GFN1-xTB (tight binding) gives tetragonal Si₂GeC in P-4m2, #115 a volume of 16.3 Å³/atom. PBE gives rhombohedral LiBiO₃ in R-3, #148 a lattice constant a of 5.534 Å, a lattice constant c of 14.76 Å, a density of 6.716 g/cm³, a mean distance to the nearest neighbour of 2.116 Å and a mean distance from Bi to its 6 nearest neighbours of 2.151 Å. LDA gives substitutional nitrogen in a sheet of C (+1.5% in-plane biaxial strain, 12.5% N doping) (remark: doubtful) a net spin moment of the cell of 0.000 μB and a largest spin moment on one atom of 0.000 μB. r2SCAN+rVV10 predicts that a two-dimensional crystal of rhombohedral MnBi₂Te₄ in R-3m, #166 (1-layer-thick film) (remark: not the ground state) has an electron affinity of 3.96 eV. LDA gives a neutral antimony antisite on the indium site in orthorhombic Ag₅InSnSb in Pmm2, #25 (32-atom simulation cell, with respect to the elemental phases) (remark: doubtful: it includes the strain energy of another functional's geometry) a formation energy of 0.59 eV. vdW-DF predicts that a two-dimensional crystal of rhombohedral Bi₂Se₃ in R-3m, #166 (1-layer-thick film) has an electron affinity of 4.94 eV. r²SCAN gives the (111) facet of vacancy-ordered double perovskite Cs₂SnCl₆ in Fm-3m, #225 (11.9 Å thin film) an electron affinity of 3.75 eV. r²SCAN gives Pb substituting for Bi in a sheet of BiSbS3 (1 in 4) a lattice constant a of 3.937 Å, a lattice constant b of 7.054 Å, a height between the outermost atoms of 6.590 Å, a mean distance from the doped site to its 6 nearest neighbours of 2.955 Å and a change in area per atom of -1.953 %. MACE-MPA-0 (machine-learned potential) gives a two-dimensional crystal of ordered InTe₀.₂₅Se₀.₅S₀.₂₅ a formation energy of -0.48 eV/atom. MACE-MPA-0 (machine-learned potential) gives a neutral arsenic vacancy in hexagonal Hf₃As₂S₃ in P-62m, #189 (24-atom simulation cell, with respect to the elemental phases) a formation energy of 2.03 eV. LDA predicts that a neutral Al interstitial in CuAu-ordered GaAlAs2 in P-4m2 (32-atom cell) has a calculated widest gap near the Fermi level of 0.789 eV and a calculated gap between filled and empty levels of 0.000 eV. rigid-ion Morse (force field) gives the (110) facet of tetragonal Ca₄ZnO₅ in I4/m, #87 (15.9 Å thin film) a surface energy of 1.25 J/m2. LDA predicts that a two-dimensional crystal of triclinic ordered Al₀.₂₅In₀.₇₅Se in P1, #1 (2-layer) (remark: doubtful) has an ionization energy of 5.44 eV. PBEsol gives Nb substituting for W in WIrO4 in P-421m (12.5% Nb) a lattice constant a of 4.607 Å, a lattice constant c of 6.261 Å, a mean distance from the doped site to its 6 nearest neighbours of 2.014 Å and a change in volume per atom of 0.290 %. MS2 predicts that a gallium atom occupying a silicon lattice site in monoclinic ZrSiO₄ in C2, #5 (25% Ga doping) has a net spin moment of the cell of 1 μB and a largest spin moment on one atom of 0.427 μB. PBE+D3(BJ) gives a carbon atom occupying a fluorine lattice site in trigonal Li₂F in P-3m1, #164 (1-in-9 replacement) a density of states within about 0.4 eV of the Fermi level of 0.188 states/eV per atom. vdW-DF gives the (0001) facet of hexagonal MnZn₃ in P6₃/mmc, #194 (6.5 Å thin film) a largest spin moment on one atom of 3.914 μB. optB88-vdW predicts that HfGeO4 in P2/c has a mean electron effective mass of 0.50 m_e. HSE06@PBE gives monoclinic ordered ZnSe₀.₂₅S₀.₇₅ in Cm, #8 a calculated band gap of 3.00 eV. LDA gives the (101) facet of tetragonal Li₂PdH₄ in I4/mmm, #139 (14.7 Å thin film) an ionization energy of 5.55 eV. r2SCAN+D3(BJ) predicts that a two-dimensional crystal of ZnIn₂S₄ has a calculated gap between filled and empty levels of 0.000 eV. PBE gives monoclinic ordered Ge₀.₅Si₀.₅O₂ in C2, #5 (remark: doubtful) a mean distance to the nearest neighbour of 1.695 Å and a mean distance from Ge to its 4 nearest neighbours of 1.778 Å. PBEsol predicts that orthorhombic WTiO₄ in Pmma, #51 has a density of states within about 0.4 eV of the Fermi level of 0.345 states/eV per atom. PBE predicts that monoclinic PbSiGe₂ in Cm, #8 has a shortest distance between two atoms of 2.418 Å.